Calculated properties

rhombohedral Ba5Cl2H8 (R3m) | hybrid DFT (HSE06) | calculated energy band gap 1.52 eV
cation-ordered orthorhombic N2TiZn | hybrid DFT (HSE06) | calculated energy band gap 3.54 eV